Simulation summary

Within DFT-PBE, the (100) surface of MnCoB2 [Pmn21] (4.5 Å film) is found to have an electronic DOS in a window of about ±0.2 eV centered on the Fermi energy of 0.548 states/eV per atom, a spin polarisation near the Fermi level of -42.19 % and a maximum atom-resolved spin moment of 2.557 Bohr magnetons.
6R-calcium disilicide was studied in DFT-PBE, where its electronic DOS in a window of about ±0.2 eV centered on the Fermi energy equals 0.169 states/eV per atom.